First-principles data

We ran r2SCAN+rVV10 on a shorted capacitor of polar (Pca21) Hf0.5Zr0.5O2 (001) between Mo(110) electrodes (8 cation planes thick, ordered alloy, bcc Mo strained to fit the film, abrupt single-domain model, polarization counted from cubic fluorite, with La in place of all the outermost cations and 1/2 O removed for each outermost cation at its top interface, polarized away from the top interface, at the interface that the polarization points toward) (remark: not checked against measurements; the film reconstructed here) and found that its areal density of contacts from the film's O to the electrode's Mo is 12.6 per nm², its shortest length of contacts from the film's O to the electrode's Mo is 2.09 Å, its mean length of contacts from the film's O to the electrode's Mo is 2.18 Å, its areal density of contacts from the film's Zr to the electrode's Mo is 13.9 per nm², its shortest length of contacts from the film's Zr to the electrode's Mo is 2.79 Å and its mean length of contacts from the film's Zr to the electrode's Mo is 3.17 Å.

We ran RPBE on Pd on Co's site in CoSi2 (space group Fm-3m) (remark: not checked against measurements) and found that its formation energy relative to that of Pd's most stable site (extreme Co-rich limit, where a native defect costs no energy) is 0.00 eV, its formation energy relative to that of Pd's most stable site (extreme Si-rich limit, where a native defect costs no energy) is 0.00 eV and its formation energy relative to that of Pd's most stable site (chemical potentials midway between their two extremes) is 0.00 eV.

We ran PBEsol on r2SCAN geometries on Si migration by the vacancy mechanism in NbN (space group P-6m2) (on Nb's site, paired with a vacancy of Nb, rich limits set by the pure elements or spontaneous vacancies, ignoring other compounds) (remark: the same calculation in r2SCAN missed its lab check; diffusion in real samples may be far faster) and found that its activation energy of diffusion with equilibrium vacancies (Nb-rich) is 5.88 eV and its activation energy of diffusion with equilibrium vacancies (N-rich) is 3.21 eV.

We ran ωB97X-D3(BJ) on the gas-phase reaction NH3 + cyclo[OSiH2OSiH2] → NH2SiH2OSiH2OH (second reactant: a molecular model of a siloxane ring of two Si; surface modeled: silica) and found that its activation entropy at 298 K and 1 bar (from separated reactants, singlet path) is -138.0 J/(mol K) and its zero-point contribution to the activation enthalpy (from separated reactants, singlet path) is 8.7 kJ/mol.

When EtNH2 adsorbed on Si0.5Ge0.5(100)-(2×1), with one H on each dimer atom (coverage 0.82 per nm², intact) is calculated with r2SCAN+rVV10 (remark: not checked against measurements; one random arrangement of the alloy), the adsorption energy (negative if bound) is -0.33 eV.

We ran r2SCAN on Ni_Si in 4H-SiC (4H, Si(h) site, charge state -1, 3 unpaired electrons) and found that its distance from Ni to C (the 4 nearest C) is 1.98 Å and its stretching force constant between Ni and C (the 4 nearest C) is 6.7 eV/Å².

We ran RPA@PBEsol//r2SCAN+rVV10 on EtSH adsorbed on fluorinated α-Al2O3(0001), with 15.3 bridging F per nm² (0.73 intact molecules per nm²) (remark: not checked against measurements) and found that its adsorption energy (negative if bound) is -0.18 eV.

We ran rev-vdW-DF2 on the band of the O-H stretch of OH bonded to Si (2 modes per cell) at the reacting site before the step O-H* + SiH3(NiPr2) → O-SiH3* + HNiPr2 on amorphous SiO2 surface model (OH coverage = 4.1 nm⁻²) (A_cell = 1.5 nm²) (remark: one small patch, and a learned potential made the glass) and found that its mean length of the stretching bonds is 0.970 Å.

When the reaction [C6H13S]* + Hf(NMe2)4 → NMe2* + [C6H13S]Hf(NMe2)3 (Hf(NMe2)4 = tetrakis(dimethylamido)hafnium) at a full inhibitor layer of hexanethiol (bound by HexSH + OH* → C6H13S* + H2O; 4.2 per nm²), less one molecule per cell, on amorphous HfO2 film surface with an areal OH density of 6.7/nm² (slab cell with a surface area of 1.19 nm²) is calculated with optB88-vdW//r2SCAN+rVV10 (remark: not checked against measurements; from a constrained structure, not a true saddle; one patch of a glass that a learned potential made; the constraint may raise the top), the transition-state energy (relative to the separated reactants) is 0.20 eV and the activation barrier (from the adsorbed state) is 1.30 eV.

We ran r2SCAN on C40 TaSi2 (space group P6222, No. 180) (remark: not checked against measurements) and found that its share of the projected density of states at the Fermi level (Ta s orbitals) is 1 %, its share of the projected density of states at the Fermi level (Ta p orbitals) is 1 %, its share of the projected density of states at the Fermi level (Ta d orbitals) is 69 %, its share of the projected density of states at the Fermi level (Si s orbitals) is 3 %, its share of the projected density of states at the Fermi level (Si p orbitals) is 22 % and its share of the projected density of states at the Fermi level (Si d orbitals) is 4 %.

When a surface W atom (bonded to 10 W, and to 2 F of the adsorbate; 0.1 Å above the adsorbate-free surface's top heavy atom) beside reacted ClF3 (split into Cl (on W) and 3 × F (on W)) on bare W(110) (coverage 0.88 per nm²) is calculated with r2SCAN ΔSCF on r2SCAN+rVV10 geometries (remark: its lab check passed, but had no case like this; other products may be lower), the core-level W 4f7/2 binding energy (from the Fermi level, calibrated to one measured line) is 31.51 eV, the core-level W 4f7/2 binding-energy shift (relative to the substrate's own line) is 0.12 eV, the initial-state part of the W 4f7/2 shift (relative to the substrate's own line) is 0.37 eV and the final-state (screening) part of the W 4f7/2 shift (relative to the substrate's own line) is -0.25 eV.

We ran r2SCAN+rVV10 on r2SCAN geometries on one impact of a neutral 15 eV Ar atom on clean Si(100)-p(2×2) with buckled dimers (incident perpendicular to a 0 K slab, targeted 0.1 Å from the uppermost Si atom, undeflected path passing 0.10 Å from a top Si atom and 1.82 Å from one 1.4 Å below the top, at the instant of peak force on the projectile) (remark: not checked against measurements; one trajectory, not a mean) and found that its potential energy (relative to the slab at rest and the projectile far away) is 5.64 eV.

We ran DD-PBE0 on H interstitial in amorphous InGaZnO4 (168-atom model no. 6, EF = E_CBM, chemical potential from ½H2) (remark: a learned potential made the glass; the activation energy is too high, to judge by measurements) and found that its lowest formation energy plus long-range migration barrier (charge +1) is 0.75 eV.

We ran rev-vdW-DF2 on c-CH2CH2CH2CH2CH2CH/Rh(111) and found that its shortest bond from adsorbate C to surface Rh is 2.12 Å and its longest C-C bond length within the adsorbate is 1.53 Å.

When the reaction Ir(C2H4)2Cp(g) + 25/2 O3(g) → Ir(s) + 2 C2H4(g) + 5 CO2(g) + 25/2 O2(g) + 5/2 H2O(g) is calculated with ωB97M-V with measured sublimation enthalpies (remark: this method missed its lab check), the reaction enthalpy at 298 K is -51.03 eV.

When the reaction CH3O* → CH3* + O* on Ni-terminated δ-Ni2Si(100) (axes b < a < c) is calculated with r2SCAN+rVV10//rev-vdW-DF2 (remark: the same calculation in rev-vdW-DF2 missed its lab check), the activation barrier from the adsorbed reactant is 1.40 eV.